SSiTe [P2_1/c, No. 14] by PET-OMat-S+D3(BJ) (machine-learned potential) → enthalpy of formation -0.36 eV/atom
(010) CdCu2GeSeTe3 surface [Cm, No. 8], 8.5 Å thick film by N12 → electron affinity χ 3.96 eV
L12 Pt3Sn [Pm-3m], (111) surface, 9.3 Å film by HSE06 → calculated band gap Eg 0.00 eV
BiSb3Se4Te2 [Cm], sheet, 1 layer by rev-vdW-DF2 → VBM depth below vacuum 5.78 eV